Relaxed structures from a DFT study of the reaction AlI3* → AlI2* + I* on Al-terminated θ-CuAl2(001) precovered with 8.2 Cl per nm²

They can include metastable forms and reference structures, such as a clean host or a free molecule. Learned potentials proposed many of the starting structures, and made any amorphous part.

A slab (Al64Cl12Cu24), relaxed in rev-vdW-DF2 with the first 48 atoms held:
100
Lattice="12.0884 0 0 0 12.0884 0 0 0 27.5" pbc="T T F"
Al 3.979 0.957 6
Al 10.023 0.957 6
Al 0.957 2.065 6
Al 7.001 2.065 6
Al 5.088 3.979 6
Al 11.132 3.979 6
Al 2.065 5.088 6
Al 8.11 5.088 6
Al 3.979 7.001 6
Al 10.023 7.001 6
Al 0.957 8.11 6
Al 7.001 8.11 6
Al 5.088 10.023 6
Al 11.132 10.023 6
Al 2.065 11.132 6
Al 8.11 11.132 6
Cu 0 0 7.218
Cu 6.044 0 7.218
Cu 3.022 3.022 7.218
Cu 9.066 3.022 7.218
Cu 0 6.044 7.218
Cu 6.044 6.044 7.218
Cu 3.022 9.066 7.218
Cu 9.066 9.066 7.218
Al 2.065 0.957 8.435
Al 8.11 0.957 8.435
Al 5.088 2.065 8.435
Al 11.132 2.065 8.435
Al 0.957 3.979 8.435
Al 7.001 3.979 8.435
Al 3.979 5.088 8.435
Al 10.023 5.088 8.435
Al 2.065 7.001 8.435
Al 8.11 7.001 8.435
Al 5.088 8.11 8.435
Al 11.132 8.11 8.435
Al 0.957 10.023 8.435
Al 7.001 10.023 8.435
Al 3.979 11.132 8.435
Al 10.023 11.132 8.435
Cu 0 0 9.653
Cu 6.044 0 9.653
Cu 3.022 3.022 9.653
Cu 9.066 3.022 9.653
Cu 0 6.044 9.653
Cu 6.044 6.044 9.653
Cu 3.022 9.066 9.653
Cu 9.066 9.066 9.653
Al 11.197 9.965 10.667
Al 6.977 2.077 10.77
Al 2.071 5.121 10.785
Al 1.003 8.082 10.808
Al 7.019 8.164 10.779
Al 2.096 11.187 10.802
Al 10.024 0.944 10.909
Al 3.982 1.004 10.883
Al 0.962 2.073 10.882
Al 11.117 3.944 10.854
Al 5.088 4.002 10.855
Al 8.12 5.079 10.903
Al 3.986 7.032 10.879
Al 10.011 6.958 10.86
Al 5.092 10.061 10.911
Al 8.1 11.126 10.988
Cu 0.036 0.013 12.077
Cu 2.966 3.126 12.132
Cu 6.102 6.168 12.088
Cu 9.11 9.063 12.063
Cu 3.007 9.159 12.086
Cu 6.033 0.046 12.171
Cu 9.009 2.94 12.188
Cu 0.009 5.989 12.208
Al 11.345 8.223 12.988
Al 6.789 4.022 13.167
Al 10.439 10.75 13.175
Al 3.859 11.221 13.247
Al 2.068 1.068 13.298
Al 10.163 4.874 13.318
Al 4.157 5.141 13.278
Al 2.229 7.163 13.288
Al 4.993 8.144 13.265
Al 4.847 2.049 13.369
Al 1.139 10.194 13.434
Al 7.515 1.455 13.549
Al 7.683 7.692 13.46
Al 1.526 4.572 13.574
Al 10.847 1.641 13.655
Al 6.622 10.264 13.7
Cl 8.94 6.26 14.785
Cl 0.703 1.607 15.035
Cl 9.988 11.944 15.027
Cl 5.593 4.786 15.142
Cl 10.367 3.473 15.16
Cl 3.712 7.639 15.177
Cl 4.92 10.779 15.266
Cl 3.925 1.851 15.36
Cl 7.876 9.319 15.389
Cl 1.359 10.304 15.587
Cl 7.364 1.511 15.704
Cl 1.466 4.835 15.715
